Computed values

With HSE06, we obtain for the (11-20) surface of Rb2YScS4 (P-3m1) (7.8 Å film) a surface energy γ of 0.5 J/m².

Calculations on Mo4Se7S (R3m) with optPBE-vdW yield a calculated largest eigenvalue gap in the neighborhood of the Fermi level of 0.964 eV and a calculated energy separation between the highest filled and lowest empty states of 0.964 eV.